## GaAl4Sb2As3 (I-4m2, No. 119)
SG4 results
bulk modulus: 65 GPa

## half-Heusler TiPtSn (F-43m, No. 216)
GGA-PBEsol results
bulk modulus: 152 GPa

## MnFe5Co2 (Pmmm)
MACE-MPA-0 (machine-learned potential) results
bulk modulus: 186 GPa

## CsIrS2 (R3m, No. 160)
r²SCAN results
bulk modulus: 76 GPa

## PtAg3 (Pm-3m, No. 221)
EAM (force field) results
bulk modulus: 141 GPa

## Gd2CoAl4Si2 (I4/mmm)
PET-OMat-S (machine-learned potential) results
bulk modulus: 89 GPa

## VRe (Imma, No. 74)
HSE03 results
bulk modulus: 314 GPa

## Ba2Pt2Pd2Sb3 (I-4m2, No. 119)
GGA-PBEsol results
bulk modulus: 86 GPa